DFT results

With HISS, we obtain for an O vacancy with added N near the interface of amorphous Al2O3 on ZnO(11-20) (z = 0.5 Å into ZnO, with z = 0 at interface 1) (remark: one site in one model; a metastable level in HSE06; the defect moves or rebonds away from this site; an unsure charge correction; its depth differs with its charge; the same calculation in HSE06 missed its lab check) a (+5/+4) charge transition level above the VBM of ZnO of 1.37 eV.